We ran transition-state theory on optB88-vdW//r2SCAN+rVV10 (no better than guessing on published processes) on the initial uptake of tricarbonyl(trimethylenemethane)ruthenium after the inhibitor trimethoxy(propyl)silane (100 Pa; a full layer wherever it stays) on bare Ru(0001) as against amorphous Ta₂O₅ with 4.7 × 10¹⁴ OH/cm² (precursor pressure of 10 Pa) (remark: r2SCAN+rVV10 missed its lab check on sticking probabilities; first steps on ideal surfaces, not a film's selectivity; one patch of a glass that a learned potential made; the limits are for a further step that takes 1 s or no time; the slab has a lower form; this approach missed its lab check on selectivity; uptake on Ru(0001) may be too high; uptake on Ta2O5 may be too high) and found that its lower limit of log10 of the uptake-rate ratio Ru(0001)/Ta₂O₅ at 250 °C is 3.1 and its log10(uptake rate on Ru(0001) / uptake rate on Ta₂O₅) at 250 °C, upper limit is 4.5.